Formula	System	Theory	Average distance between the defect O atom and 2 neighboring O atoms [angstrom]	Total spin moment m_spin [μB]
monoclinic zirconium(IV) oxide	native O interstitial (O_i), charge +2, C1 symmetry	r2SCAN	1.474	0